First-principles data

compound & space group & method & result \\
\hline
monoclinic La$_2$IrO$_6$ & P2$_1$/c, monoclinic & PBEsol & B$_0$ 80 GPa \\
orthorhombic BT4 (BaTi$_4$O$_9$) & Pmmn, orthorhombic & r2SCAN+rVV10 & G 61 GPa; Young modulus 163 GPa \\
YZrZn17 & R3m & r²SCAN & formation energy -0.23 eV atom⁻¹ \\
SrLaBi & I4/mmm & r2SCAN+rVV10 & formation energy -0.94 eV atom⁻¹ \\
BaCaAlF7 & P2/c & r²SCAN & D$_{calc}$ 4.16 g/cm^3; energy above the lowest-energy combination of other phases -5 meV/atom; cohesive energy 5.51 eV atom⁻¹ \\
trigonal NaCaLuF$_6$ & P3, trigonal & HSEsol & formation energy -3.94 eV atom⁻¹ \\
rhombohedral Ag$_6$MgF$_{12}$ & R-3, rhombohedral & r2SCAN+rVV10 & atomic volume 13.8 Å3/atom \\
orthorhombic Sr$_3$Pd$_4$Sb$_4$ & Immm, orthorhombic & r²SCAN & atomic volume 25.6 Å3/atom \\